r2SCAN+rVV10 run on low-cristobalite SiO2(101) (single-silanol coverage: 4.9 nm⁻²), band of the Si-O stretch of OH bonded to Hf and Si (mixed with the motion of the slab's own bonds; one mode per cell) at the reacting site after the step O-H* + Hf(OMe)4 → O-Hf(OMe)3* + MeOH, computational cell 1.6 nm² in area (remark: such values missed their lab check in r2SCAN+rVV10; the product may have lower forms) finished: ν̃_harm = 853 1/cm, harmonic wavenumber ν̃ of the deuterated analogue (D instead of H) = 857 1/cm
PBEsol run on clean, 2×1-reconstructed (001) face of silicon, band of the antisymmetric Si-H stretch of SiH2 bonded to two Ge (one mode per cell) at the reacting site after the step SiH2(g) → SiH2* (at neighbouring atoms of two dimers in one row (bare Ge and bare Ge)), computational cell 2.4 nm² in area (remark: the product may have lower forms) finished: ν̃_harm = 2107 1/cm